Calculated properties

An O atom (bonded to 1 In and 2 Zn; 2.93 Å from the defect) at interstitial H (charge -1; as H on metal; nearest metals Zn at 1.7 Å, Zn at 1.8 Å, Zn at 3.5 Å, Ga at 3.6 Å and In at 3.7 Å) in low-density a-InGaZnO4 model with ρ = 5.24 g·cm⁻³ was studied in HSE06 on r²SCAN geometries (remark: such values missed their lab check; a learned potential made the glass; usually not the lowest form at this charge; includes a lasting rearrangement of the glass), where its ¹⁷O QCC (C_Q) equals 3.63 MHz.